Task: estimate the GGA-PBEsol result for anatase TiO2 with 2 Ga for Ti and 1 Mo for Ti in 16 formula units (lowest arrangement found, stress-free, space group P-4m2, the ideal anatase cell's axes a ≤ b) (remark: not checked against measurements).
Answer: lattice parameter a 3.764 Å, cell parameter along the b axis 3.764 Å, unit cell parameter c 9.659 Å and V per formula unit 34.22 Å3

Task: estimate the HSE result for substitutional Ta on the W site in freestanding 2H-WSe₂ monolayer.
Answer: stable charge state at midgap Fermi level -1 e, highest accessible stable charge state q 0.00 e and most negative stable charge state -1 e

Task: estimate the CCSD(T)//ωB97X-D3(BJ) result for the electron-attachment-induced cleavage of vapor-phase YCl₂Br into neutral YCl₂ and the atomic bromine anion (remark: not checked against measurements).
Answer: thermochemical onset at 0 K 1.38 eV

Task: estimate the DD-r2SCAN result for a defect pair of a C-site vacancy and a Ti substitutional on Si (V_C–Ti_Si) in 4H-SiC (P6₃mc) (on the hexagonal site of C and the quasi-cubic site of Si, net spin 1 μB at charge -1 and 0 μB at charge -2) (remark: such barriers missed their lab check, and real ones can be far lower).
Answer: classical e⁻ capture barrier (CCD curve crossing, q_initial = -1) 0.13 eV and Marcus barrier height for electron trapping at the defect with charge -1 0.12 eV

Q: What does ωB97M-V/C-PCM//B3LYP-D4 give for the HF-facilitated splitting of the Si–N linkage of Si(NH₂)₃-NHSiH₃ (a molecular model of silicon nitride) by water in aqueous media (3 further explicit waters, etchant at 1 mol/L, associative path) (remark: this method missed its lab check)?
A: The relative Gibbs energy of the pre-reactive complex (25 °C, separated reactants as zero) is 9.6 kJ/mol, the Gibbs free energy of the first transition state (Si-O bond formation) relative to the separated reactants at 25 °C is 34.3 kJ/mol, the G(first intermediate, adduct) − G(separated reactants) at 25 °C is 29.2 kJ/mol, the second-intermediate free energy referenced to the free reactants (adduct, 25 °C) is -3.3 kJ/mol, the Gibbs free energy of TS3 (H transfer) relative to the separated reactants at 25 °C is 30.5 kJ/mol and the free energy of adduct intermediate IM3 with respect to the isolated reactants at 25 °C is -14.6 kJ/mol.

Q: What does rev-vdW-DF2 give for the reaction HCl* + O* → OH* + Cl* on Ir(111) (remark: not checked against measurements)?
A: The reaction energy E_rxn, non-interacting separate adsorbates is -0.92 eV.

Task: estimate the PBEsol on rescaled r2SCAN geometries (VASP) result for Li on Au's site at the intrinsic stacking fault on (111) in Au (Fm-3m) (remark: not checked against measurements).
Answer: segregation energy at the site closest to the fault plane (negative = bound) 0.026 eV and E_seg at the most stable site near the fault, negative for binding 0.006 eV

Q: What does r2SCAN ΔSCF on r2SCAN+rVV10 geometries give for an O atom (bonded to H and C) of intact adsorbed HCOOH on unpassivated germanium (100) in the p(2×2) tilted-dimer structure (coverage 0.78 per nm²) (remark: not checked against measurements)?
A: The initial-state part of the O 1s shift (relative to O bonded to H and C in gaseous HCOOH) is 1.14 eV.

Task: estimate the ωB97M-V/SMD//B3LYP-D4 result for the aqueous cleavage of the Ti-N bond of Ti(OOH)(OH)2-NHTi(OH)3 (a cluster model of titanium nitride in peroxide) by H2O2 (keeping its O-O bond) (3 further explicit waters, etchant at 1 mol/L, a path on which the metal first binds the new group) (remark: this method missed its lab check; the metal has fewer neighbors than in many solids, so may react far more easily than its film; the metal may hold too few waters; ωB97M-V's barriers on metals are below measured ones; forms with a further bridge, which can be much lower, were left out).
Answer: maximum Gibbs energy rise from the reactants or any minimum to a later transition state at 25 °C 54.2 kJ/mol and log10 of the per-bond transition state theory rate in s⁻¹ at 25 °C in 1 M etchant 3.3

Q: What does rev-vdW-DF2 give for an adlayer of atomic O on Si-terminated PtSi(011) (axes b < a < c) (1.58 nm² cell) (remark: the surface itself rearranges)?
A: The work function Φ at 5.1 nm⁻² is 6.10 eV and the average Bader charge per adsorbate at a coverage of 5.1 nm⁻² is -1.49 e.

Task: estimate the ωB97M-V without VV10//ωB97X-D3(BJ) result for gaseous C6H5I (name: iodobenzene) (remark: not checked against measurements).
Answer: orientationally averaged static electronic polarizability 15.6 Å3

Q: What does r²SCAN give for an O vacancy holding one H in amorphous Ga-Zn oxide (Ga:Zn = 1:2) (charge +1, with H bonded to Zn at 1.66 Å, Zn at 1.71 Å, and 2.68 Å from the nearest O) (remark: a learned potential made the glass; this method's wavenumbers just missed their lab check)?
A: The maximum harmonic vibrational wavenumber of H is 1517 1/cm and the Bader net charge on hydrogen is -0.44 e.

Q: What does PBEsol ΔSCF on r2SCAN+rVV10 geometries give for a surface O atom (bonded to 3 In; 0.5 Å below the surface's top heavy atom; one of 6 alike) of adsorbate-free In₂O₃(111) in the bixbyite structure?
A: The E_B(O 1s) (E_vac = 0, calibrated to one experimental line) is 535.14 eV and the XPS chemical shift of O 1s from the substrate component is 0.03 eV.

Task: estimate the transition-state theory on optB88-vdW//r2SCAN+rVV10 result for MoOF4 adsorbed on Si(100)-(2×1), with one H on each dimer atom (1.18 nm² cell) (remark: not checked against measurements; an electron probably moves on adsorption).
Answer: molecular desorption activation energy from the local Arrhenius slope at 250 °C 0.45 eV, log10 of the molecular desorption rate constant in s⁻¹ at 150 °C 10.9, log10 of the molecular desorption rate constant in s⁻¹ at 250 °C 11.9, log10 of the molecular desorption rate constant in s⁻¹ at 350 °C 12.6 and log10 of the molecular desorption rate constant in s⁻¹ at 450 °C 13.1

Q: What does HSE give for an adatom of I on free-standing monolayer h-BN?
A: The highest accessible stable charge state q is 0.00 e and the most negative stable charge state is -1 e.

Task: estimate the r²SCAN result for Al1 Ni4 Zr5 (P4/m) (r2SCAN structure).
Answer: mean Fermi velocity v_F 2.96 ×10⁵ m/s

Q: What does HSE give for a Na interstitial defect (Naᵢ) in C1 N4 Si2 (Aea2) (with the pure elements as reservoirs) (remark: a lower state may be missing; not checked against measurements)?
A: The midgap formation energy is -0.50 eV, the most stable charge state with the Fermi level at midgap is 1 e and the ΔE_f(q = +1) with the Fermi energy at the VBM is -3.41 eV.

Task: estimate the scalar-relativistic r2SCAN result for an isolated pair of neutral He and Zr atoms (lowest electronic state found, spin-unrestricted).
Answer: number of unpaired electrons (n_α − n_β) at r = 0.3 Å 4, number of unpaired electrons (n_α − n_β) at r = 0.35 Å 4, number of unpaired electrons (n_α − n_β) at r = 0.4 Å 4, number of unpaired electrons (n_α − n_β) at r = 0.45 Å 4, number of unpaired electrons (n_α − n_β) at r = 0.5 Å 4 and number of unpaired electrons (n_α − n_β) at r = 0.6 Å 4

Q: What does r²SCAN give for an O atom (bonded to 1 Ga and 2 Zn; 2.83 Å from the defect) at interstitial H (charge -1; as a hydroxyl; nearest metals Zn at 2.5 Å, Zn at 2.5 Å, Zn at 3.2 Å, Ga at 3.6 Å and In at 3.6 Å) in amorphous InGaZnO4 of low density (4.75 g/cm³) (remark: not checked against measurements; a learned potential made the glass; metals trap two of the electrons, and in HSE06 such forms are almost never as stable as charge +1; without the cell's charged background, about 0.2 eV higher per unit of positive charge; with the core hole its sign may differ)?
A: The O 1s BE shift (initial state only) vs. mean O BE of the defect-free film is -0.43 eV and the O 1s binding energy shift in the initial-state approximation, relative to the same atom without the defect is -0.22 eV.

Task: estimate the HSE06 on r2SCAN+rVV10 geometries result for Ca-doped polar orthorhombic Hf₀.₅Zr₀.₅O₂ (Pca2₁) with Ca on 9.38% of cation sites and charge-compensating vacancies on 4.69% of O sites (stress-free, one quasi-random Zr15Hf14Ca3O61 cell, lowest unconstrained path found for polarization reversal in 32 formula units) (remark: a more distorted form of the stress-free polar phase is lower).
Answer: computed band gap (at the transition state) 5.26 eV

Q: What does PBEsol on r2SCAN geometries give for an added K atom in a-In₂O₃ (charge +1, mean over cells) (remark: not checked against measurements; a learned potential made the glass)?
A: The migration barrier over 10 Å from the lowest-energy site is 2.87 eV.

Q: What does GGA-PBEsol give for a single tungsten atom on the (10-10) face of ruthenium (remark: the same calculation in r2SCAN+rVV10 missed its lab check on metal adatoms)?
A: The adsorption energy referenced to the isolated gas-phase atom (negative if bound) is -7.900 eV.

Q: What does r2SCAN-D4//ωB97X-D3(BJ) give for the gas-phase dissociative electron attachment e⁻ + InMe(NMe2) → In(NMe2)⁻ + CH3 (remark: not checked against measurements)?
A: The thermochemical onset at 0 K is 0.45 eV.

Q: What does HSE06 (partly with r2SCAN force constants) + T-matrix and Boltzmann transport give for a Mg interstitial defect (Mgᵢ) in zinc-blende GaAs (charge +2, no free-carrier scattering, 1e20 defects/cm³) (remark: the same calculation in r2SCAN missed its lab check on dopants that give free carriers; the defect's scattering is probably a little low)?
A: The lattice thermal conductivity κ_L at 300 K with the defect modeled as a massless force-constant perturbation is 32.8 W/m-K.